First-principles data

According to HSE06 hybrid DFT, iron replacing gallium neighboring oxygen replacing nitrogen in wurtzite gallium mononitride in P63mc (charge 0, spin 2, about Cs symmetry, nucleus: Fe with 3 N at 1.98 to 2.07 Å and 1 O at 2.20 Å, part of the defect and with the most spin) (remark: transition-metal guests' couplings missed their lab check; the orbital term is left out, and may be large) has a ⁵⁷Fe hyperfine coupling constant A1 (principal values A1, A2, A3 in order of increasing magnitude) of 0.32 MHz, a principal component of the ⁵⁷Fe hyperfine tensor (second largest in magnitude) of -14.7 MHz, a largest-magnitude principal value of the ⁵⁷Fe hyperfine tensor of -19.2 MHz and a core-polarization contribution to the ⁵⁷Fe isotropic hyperfine coupling constant of -29.6 MHz.